crystal & case & functional & remark & E_mix (reference: GeI2 and GeBr2 sheets of the same type) [meV/atom] \\
\hline
GeIBr & nanosheet & r²SCAN & doubtful: it includes the strain energy of another functional's geometry & 4.266 \\